DFT results

hexagonal As1 Au1 Sr1 in P-6m2, (11-20)-oriented surface, 6.7 Å thick / r2SCAN+SOC / density of states within about 0.2 eV of the Fermi level 0.184 states/eV per atom
Ba3Au in R-3m, (11-20) surface, 6.9 Å film / MVS / density of states within about 0.2 eV of the Fermi level 1.371 states/eV per atom
tetragonal C4 Nb1 Ta2 Ti1 in I-4m2 / DFT (PBEsol) / density of states within about 0.2 eV of the Fermi level 0.320 states/eV per atom / shear modulus (Hill average) 233.2 GPa / Young's modulus (Hill average) 563.2 GPa / elastic constant C11 736.9 GPa / elastic constant C12 110.4 GPa / elastic constant C13 116.3 GPa
trigonal Al1 F6 K2 in P-3m1, (11-20)-oriented surface, 11.2 Å thick / DFT (r2SCAN) (remark: doubtful: a missing or small moment may come from starting with too little spin, or none) / density of states within about 0.2 eV of the Fermi level 1.351 states/eV per atom
orthorhombic Ga2 Ir1 O6 in Pnnm, (100)-oriented surface, 9.0 Å thick / hybrid DFT (HSE06) / density of states within about 0.2 eV of the Fermi level 0.164 states/eV per atom
tetragonal Co4 Ge4 Sc1 Sn2 in I-42m, (001)-oriented surface, 12.4 Å thick / hybrid DFT (HSE06) / density of states within about 0.2 eV of the Fermi level 0.341 states/eV per atom
Zr5Ga3, (101) film, about 7 Å thick, with Si for the outermost Ga / DFT (PBEsol) / density of states within about 0.2 eV of the Fermi level 1.135 states/eV per atom
trigonal B1 In1 Sb2 in P3m1 / BEEF-vdW / density of states within about 0.2 eV of the Fermi level 0.279 states/eV per atom / mean Fermi velocity 4.182 10⁵ m/s
tetragonal Au1 Mg2 Rh1 in P4/mmm, (110)-oriented surface, 9.1 Å thick / MS-B86bl / density of states within about 0.2 eV of the Fermi level 0.402 states/eV per atom
tetragonal In3 Sn1 in I4/mmm / DFT (r2SCAN) / density of states within about 0.2 eV of the Fermi level 0.438 states/eV per atom / mean Fermi velocity 13.65 10⁵ m/s
CuInSn2 in P4/mmm, (110) surface, 9.1 Å film / hybrid DFT (HSE06) (remark: doubtful) / density of states within about 0.2 eV of the Fermi level 0.342 states/eV per atom
Al1 Ca2 Si1, (010)-oriented slab, film thickness ~11 Å, plane indexed on the ordered lattice, Zr replacing the outermost Ca atoms / HISS / density of states within about 0.2 eV of the Fermi level 0.607 states/eV per atom